Q: What does rev-vdW-DF2 give for H adsorbed on the Al/Ir-terminated (110) surface of IrAl with 9.8 preadsorbed F atoms per nm² (1.02 nm² cell) (remark: the surface itself rearranges; the layer has a lower arrangement that the search missed; the search may have missed a lower arrangement of the layer; may include a further rebuilding of the surface)?
A: The net Bader charge of the adsorbate is -0.10 e, the Δφ on adsorption is -0.10 eV and the highest unscaled harmonic adsorbate frequency ω_max is 2032 cm^-1.

Task: estimate the hybrid DFT (HSE06) result for Ga on Hf's site next to Y on Zr's site in HfZrO4 (Pc) (polar orthorhombic phase, Hf and Zr in alternate (001) planes, charge -1, spin 1/2, about C1 symmetry, nucleus: Hf with 7 O at 2.03 to 2.29 Å, 2.29 Å from the atom with the most spin) (remark: this charge is never the stable one).
Answer: net unpaired spin inside the atomic Voronoi polyhedron -0.013 electrons, Np↑ − Np↓ in the atom's PAW sphere -0.001 electrons and Nd↑ − Nd↓ in the atom's PAW sphere -0.012 electrons

Q: What does r2SCAN+rVV10//rev-vdW-DF2 give for the reaction SiHI* → SiH* + I* on Si-terminated HfSi(210) (axes b < c < a) (remark: not checked against measurements)?
A: The reaction energy with each species adsorbed separately is 0.01 eV.

Task: estimate the RPBE//r2SCAN+rVV10 result for Ir(100) + 6.8 S/nm² (adsorbed on the bare surface) (1.18 nm² cell) (remark: r2SCAN+rVV10 missed its lab check on level shifts).
Answer: vacuum level relative to the Fermi level 4.73 eV and work function change upon surface modification -0.67 eV

Task: estimate the r2SCAN molecular dynamics result for the recoil ejection of HfF5 from the surface of monoclinic HfO2(-111), initially bare, with O replaced by 2 F at 10.7 per nm² (kick along the outward normal to the group HfF5 as a whole with ligands that it shared with its neighbours, which has 2 Hf-F and 3 F-Hf bonds to the surface and whose Hf lies 1.89 Å below the highest atom, 1.31 nm² cell at 0 K, one trajectory after a recoil of 8.789 eV, the departing fragment being the kicked atoms with any ligands that hung on them, less any that have broken away) (remark: may be off, as the trajectory didn't conserve energy well).
Answer: surface-ward force on the departing fragment at 318 fs -0.22 eV/Å, surface-ward force on the departing fragment at 383.99 fs -0.73 eV/Å and surface-ward force on the departing fragment at 416.76 fs -0.33 eV/Å

Task: estimate the PBEsol on HSE06 geometries result for Te replacing O (Te_O) in m-ZrO2 (charge -1, spin 1/2, on the O site with 3 Zr at a mean 2.09 Å, about C1 symmetry, nucleus: Zr with 7 O at 2.04 to 2.30 Å, 3.07 Å from the atom with the most spin) (remark: not checked against measurements).
Answer: quadrupolar coupling constant of ⁹¹Zr 4.59 MHz

Q: What does HISS give for F replacing O neighboring Sn replacing Si (F_O–Sn_Si) in α-quartz SiO2 (No. 154) (net spin 1 μB at charge 0 and 0 μB at charge -1, in a metastable form at charge 0) (remark: it has rearranged away from the named sites; one vibration describes it poorly; such values missed their lab check)?
A: The electron–phonon coupling strength (Huang–Rhys factor) in charge state 0, from the geometry of charge state -1 is 63, the energy of the effective phonon mode at charge 0, 1D configuration coordinate for the 0/-1 transition is 19 meV, the electron–phonon coupling strength (Huang–Rhys factor) in charge state -1, from the geometry of charge state 0 is 69, the energy of the effective phonon mode at charge -1, 1D configuration coordinate for the 0/-1 transition is 20 meV, the FWHM at 0 K of the luminescence from electron capture by a centre of charge 0 is 0.58 eV and the emission bandwidth at 0 K for hole capture by a center of charge -1 is 0.55 eV.

Task: estimate the hybrid DFT (HSE06) result for an N atom (bonded to 3 Si at 1.79 to 1.82 Å and 1 Se at 2.33 Å; bonded to the added Se; 3.4 Å into the amorphous Si3N4 from the interface) at an N dangling bond (backed by two Si) with Se in place of the N (charge +1; spin moment 1 μB; 5.5 Å into the amorphous Si3N4 from the interface) in a stack of SiO2 on Si3N4 (remark: one small model of the interface).
Answer: ground-state intrinsic atomic orbital (IAO) charge on the nitrogen atom -1.00 e

Task: estimate the TASK on r2SCAN+rVV10 geometries result for Ta-doped 2H-MoTe2 (P63/mmc) with 4.17% of Mo sites substituted (5.4×10²⁰ cm⁻³) (bulk layered crystal, periodic array of neutral dopants, at the undoped r2SCAN+rVV10 lattice, no spin-orbit coupling) (remark: the same calculation in HSE06 missed its lab check; the sampled k-points may miss some valleys).
Answer: absorption-edge blueshift for the pristine host with as many holes and a uniform compensating background 0.103 eV, optical effective mass of the undoped host with the same number of holes in a jellium background 1.13 mₑ and unscreened plasma energy Ep of the host crystal with the same hole density compensated by jellium instead of dopant ions 0.812 eV

Task: estimate the DFT-PBEsol result for Ag segregated to the coincidence interface between Mo(110) and body-centered cubic Ta(110) (one solute atom per 0.63 nm², matched at 9:8 surface cells, rotated by 19.5°, Ta strained by 1.1% and 1.1%) (remark: the same calculation in r2SCAN missed its lab check; an idealized interface, with no sites tried inside the Ta; an atom of the conductor has entered the other material).
Answer: free-surface minus interface segregation energy per solute atom (Rice-Wang, negative = embrittling), with the solute on the Mo fracture surface -2.34 eV

Task: estimate the hybrid DFT (HSE06) result for F replacing O neighboring Ge replacing Al (F_O–Ge_Al) in alpha-Al2O3 (in its lowest form at each charge) (remark: the pair may not be bound; its two charges lie on unlike sites or axes; not checked against measurements).
Answer: (+2/0) thermodynamic transition level above the valence band edge 4.65 eV, pressure derivative of the (+2/0) level position above the valence-band maximum 22 meV/GPa and shift per unit pressure of the (+2/0) trap depth measured from the conduction band edge, EC − ET 29 meV/GPa

Task: estimate the TASK on r2SCAN geometries result for crystalline AlSb (F-43m) containing 6.25 Zn_Al impurities per hundred Al sites (1.1×10²¹ cm⁻³) (periodic array of neutral dopants, at the undoped r2SCAN+rVV10 lattice, no spin-orbit coupling) (remark: not checked against measurements).
Answer: v_doped/v_undoped (band velocity at the Fermi surface, supercell folding corrected) 1.01, Bloch character of the unfolded band at the Fermi energy 83 %, Zn contribution to the band at the Fermi level 3.7 % and site-projected band weight at the Fermi surface (replaced atom, before doping) 0.8 %

Task: estimate the LAK on r2SCAN geometries result for an O atom (bonded to 4 In; 3.53 Å from the defect) at interstitial H (charge +1; as a hydroxyl; nearest metals In at 2.5 Å, In at 2.6 Å, In at 2.6 Å, In at 2.7 Å and In at 3.2 Å) in amorphous indium gallium zinc oxide with an atomic ratio of In:Ga:Zn = 10:1:1 (remark: such values missed their lab check; a learned potential made the glass; the sign means little, as η is near 1).
Answer: C_Q(¹⁷O) -2.18 MHz

Task: estimate the LAK on r2SCAN geometries result for an O atom (bonded to 1 Ga and 2 Zn; 2.92 Å from the defect) at an O vacancy (charge +2; the missing O was bonded to 1 Ga and 2 Zn; nearest metals Zn at 2.4 Å, Zn at 2.5 Å, Ga at 3.0 Å, Zn at 3.1 Å and Ga at 3.3 Å) in amorphous indium gallium zinc oxide with an atomic ratio of In:Ga:Zn = 1:1:2 (remark: such values missed their lab check; a learned potential made the glass).
Answer: C_Q(¹⁷O) 4.81 MHz

Task: estimate the transition-state theory on RPBE with r2SCAN+rVV10's prefactor result for one adsorbed Ag atom on a (0001)-oriented Ru substrate compressed by 3% along both in-plane directions (remark: not checked against measurements; only a scale, as the barrier is under 3 kT).
Answer: single-path hopping rate in the most favourable direction at 25 °C 1.5e+11 s⁻¹, single-path hopping rate in the most favourable direction at 100 °C 2.2e+11 s⁻¹, single-path hopping rate in the most favourable direction at 250 °C 3.5e+11 s⁻¹ and single-path hopping rate in the most favourable direction at 400 °C 4.5e+11 s⁻¹

Q: What does r2SCAN with HSE06 band edges give for Nb on Pb's site in tetragonal PbTiO3 (P4mm) (remark: such peaks were too low in GaN)?
A: The vertical emission energy for radiative hole capture by the +2 state is 1.14 eV.